We ran HSE06 on ordered CdS$_{0.75}$Te$_{0.25}$ [Cm, #8] and found that its enthalpy of formation is -0.70 eV atom⁻¹.